Pt4Cu3Ag2 (Imm2)
functional: mBEEF
theoretical band gap Eg: 0.00 eV